| formula | symmetry | case | method | remark | result |
|---|---|---|---|---|---|
| ordered Ga0.8Al0.2As(100) | #82 | 18.0 Å slab | PBEsol | - | ionization energy 4.97 eV |
| WTiN2 | P-3m1 | (11-20) surface, 8.6 Å film | PBE | - | surface energy 2.45 J/m² |
| orthorhombic tridymite (SiO2) | C2221 | neutral O vacancy (site 2 of 3), 36-atom cell | PBEsol | doubtful | largest shift of a host atom 0.951 Å |
| BiCuOTe(100) | #129 | 8.0 Å slab | PBEsol | - | electron affinity 3.73 eV |